Simulation summary

hydroxylated α-Al2O3(1-102), with 4.1 terminal OH and 4.1 bridging OH per nm², after adsorbing 4.9 HCl per nm², reaction HCl(g) → HCl(surface, split or whole), 1.22 nm² cell by r²SCAN+rVV10 (remark: not checked against measurements; the starting surface has a lower form) => average reaction energy from zero to this coverage -1.78 eV, mean energy change of the reaction on going from 3.3 nm⁻² to this coverage -1.11 eV